DFT results

With HSE06, we obtain for Pt at the Ga position (Pt_{Ga}) in ZnInGaO4 (space group R3m, no. 160) a zero-phonon transition energy for electron capture by the q = +1 defect of 2.05 eV, an E_rel (e⁻ capture at q = +1) of 1.02 eV, a mean phonon energy of the q → q − 1 electron-capture transition with q = +1 of 73 meV, a classical activation energy for non-radiative electron capture by a centre of charge +1 of 0.26 eV, an emission peak energy for radiative electron capture in charge state +1 of 1.04 eV and a PL FWHM (300 K, electron capture, initial charge +1) of 0.68 eV.

With transition-state theory on optB88-vdW//r2SCAN+rVV10, we obtain for tetrakis(dimethylamido)hafnium adsorbed on a full inhibitor layer of dichlorodimethylsilane (bound by SiMe2Cl2 + H* → SiC2H6Cl* + HCl; 2.6 per nm²) on amorphous Si3N4 surface with 4.3 NH2 nm⁻² and 4.3 NH nm⁻² (supercell area 1.16 nm², p_gas = 10 Pa) (remark: not checked against measurements; one patch of a glass that a learned potential made; the slab has a lower form; with estimated vibrations) a log10(equilibrium coverage) of the molecularly adsorbed species at 250 °C, as a fraction of sites and with reactions neglected of -6.2.

With HSE06-D3(BJ)//r2SCAN+rVV10, we obtain for the reaction O-H* + Ru(EtCp)2 → O-Ru(EtCp)* + EtCpH (Ru(EtCp)2 = bis(ethylcyclopentadienyl)ruthenium) at a full inhibitor layer of (dimethylamino)trimethylsilane (bound by SiMe3(NMe2) + H* → SiC3H9* + C2H7N; 2.8 per nm²) on OH-terminated amorphous SiO2 (4.1 OH nm⁻²) (1.45 nm² supercell) (remark: not checked against measurements; one patch of a glass that a learned potential made; the slab has a lower form) a ΔE, separated reactants → adsorbed products of 3.06 eV and a reaction energy from the separated reactants to the separated products of 2.65 eV.

Calculations on the Br + Ta system (two neutral atoms in free space) (lowest electronic state found, relative to the separated-atom limit) with scalar-relativistic PBE0 (remark: not checked against measurements) yield an interaction energy at a separation of 0.8 Å of 519.9 eV, an interaction energy at a separation of 0.9 Å of 321.4 eV and an interaction energy at a separation of 1 Å of 203.2 eV.